First-principles data

Sr2TcO3N (Cmcm) / DFT-r2SCAN / effective mass of electrons 2.40 m₀
NaGaSn2Cl6 (R3) / r2SCAN+rVV10 / effective mass of electrons 1.50 m₀
orthorhombic chromium orthovanadate (Cmcm) / r2SCAN+U / effective mass of electrons 2.80 m₀
Pb5SnBr12 (C2/m) / r2SCAN+rVV10 / effective mass of electrons 0.47 m₀
AsPO4 (Pnma) / r2SCAN+rVV10 / effective mass of electrons 1.30 m₀
K2TlRuBr6 (P-1) / r2SCAN+rVV10 / effective mass of electrons 2.40 m₀
Rb3Y3PtO8 (R-3m) / DFT-r2SCAN / effective mass of electrons 1.00 m₀
Th2N2Te (I4/mmm) / DFT-r2SCAN / effective mass of electrons 0.80 m₀
MgZnTe2 (I-42d) / r2SCAN+rVV10 / effective mass of electrons 0.17 m₀
RbLiGa2Cl8 (R-3) / r2SCAN+rVV10 / effective mass of electrons 0.64 m₀
Rb3VTeSe3 (R3m) / r2SCAN+rVV10 / effective mass of electrons 1.60 m₀
orthorhombic antimony triselenide / r2SCAN+rVV10 / effective mass of electrons 0.40 m₀; vs observed: electron mass 2.2 m_e
PbInS2Cl (P21/m) / r2SCAN+rVV10 / effective mass of electrons 0.45 m₀
Fr2RbMoF6 (Fm-3m) / r2SCAN+U / effective mass of electrons 0.41 m₀
Na2LiBiBr6 (R3) / r2SCAN+rVV10 / effective mass of electrons 1.20 m₀
LiAmCl4 (I41/a) / DFT-r2SCAN / effective mass of electrons 20.00 m₀